α-aluminum oxide, La_Al–La_Al center, charge -1, spin 1/2, about C1 symmetry, nucleus: O with 4 Al at 1.87 to 2.04 Å, 3.04 Å from the atom with the most spin by PBEsol on HSE06 geometries → a_iso(¹⁷O) -35.1 MHz, ¹⁷O dipolar hyperfine coupling T (A∥ = a_iso + 2T) -0.53 MHz, ¹⁷O quadrupolar coupling constant C_Q 1.75 MHz, local spin population from Voronoi analysis 0.016 electrons
HfO₂ (hafnia) (Pca2₁), La_Hf–C_O center, charge 0, spin 1/2, on the O site with 4 Hf at a mean 2.18 Å, about C1 symmetry, nucleus: O with 3 Hf at 2.01 to 2.22 Å, 2.81 Å from the atom with the most spin by DD-PBE0 on HSE06 geometries (remark: the electron may be partly the host's own) → a_iso(¹⁷O) -7.58 MHz, ¹⁷O dipolar hyperfine coupling T (A∥ = a_iso + 2T) -3.83 MHz, ¹⁷O quadrupolar coupling constant C_Q 1.85 MHz, local spin population from Voronoi analysis 0.028 electrons